First-principles data

| formula | space group | case | functional | result |
|---|---|---|---|---|
| Fe3Zn2B | P4132 | double counting: fixed, kelvin: 600 | r2SCAN+DMFT at 600 K with a fixed double counting | minimum of the magnetic-ion character at the VBM and at the CBM (DMFT, 0 if gapless or if the gap is set by a wide band) 0.00 % |
| orthorhombic SiS2 | - | - | HSE06 hybrid DFT | computed lowest direct bandgap 4.21 eV |
| Mn2PtB2 | Cmmm | - | r2SCAN meta-GGA | bulk modulus 184 GPa |
| NaIrSi | P4/nmm | - | r2SCAN meta-GGA | theoretical density 7.10 g/cm^3; decomposition energy ΔE_d (compound minus competing phases) -1 meV/atom; cohesive energy E_c 4.85 eV atom⁻¹; density of states at the Fermi energy 0.18 per eV per atom |
| CsZr3CoP2Se2 | P3m1 | NSP calculation | r2SCAN meta-GGA | heat of formation -1.4 eV atom⁻¹ |
| Na3Pd4Sc3Te14 | R3m | - | r2SCAN+rVV10 | total magnetic moment per atom 0.0 μ_B/atom |
| Li2Mg2Hg3Al2S9 | P1 | substitutional phosphorus on the sulfur site | the study of a defect (r2SCAN+rVV10, along one configuration coordinate) | acceptor emission bandwidth at RT 0.38 eV; defect electron-phonon coupling strength (Huang-Rhys S) 14.5 |
| CoSc2O4 | Fd-3m | - | r2SCAN+U | bulk modulus 165 GPa |